First-principles data

[r2SCAN+rVV10] isolated TiO₂(110) slab of 12 cation layers cleaved from bulk anatase (I41/amd), H₂O adsorbed on both faces, 3 per 25 Å² on each (remark: not checked against measurements): longitudinal surface stress along the 5.34 Å edge of the surface cell (negative if compressive) = 0.22 N/m, surface stress perpendicular to the 5.34 Å cell edge (tensile positive) = 0.53 N/m, shear surface stress along the 5.34 Å cell edge (absolute value) = 0.82 N/m